Simulation summary

* KAlSeTe (I2₁2₁2₁): HSE06 hybrid DFT incompressibility 22 GPa